First-principles data

Crystal & Case & Functional & Remark & Result \\
\hline
H_i near the SiO2/4H-SiC interface, polar (0001) and (000-1) faces & 4.6 Å into the 4H-SiC from interface 1, the Si face, (0001), of 4H-SiC against SiO2, bonded to 1 C + 1 Si at charge +1, bonded to 3 Si at charge -1 & TASK & one site in one model; its depth differs with its charge; the same calculation in HSE06 missed its lab check & +1/-1 trap level above the valence band edge of 4H-SiC 1.48 eV \\
interstitial H near the interface of Al2O3 on 4H-SiC(0001) & 4.9 Å into the amorphous Al2O3 from interface 1, the Si face, (0001), of 4H-SiC against Al2O3, bonded to 1 O at charge +1, bonded to 2 Al at charge -1 & TASK & one site in one model; a metastable level in HSE06; its depth differs with its charge; the same calculation in HSE06 missed its lab check & 0/-1 trap level above the valence band edge of 4H-SiC 0.35 eV \\